Calculated properties

| formula | space group | method | density [g/cc] | energy relative to competing phases [meV atom⁻¹] | crystal binding energy relative to isolated atoms [eV/atom] |
|---|---|---|---|---|---|
| InZr3N5 | Pm | r²SCAN | 5.81 | 142 | 6.11 |
| Be₄MgO₅ | R3m | r²SCAN | 3.08 | 147 | 5.94 |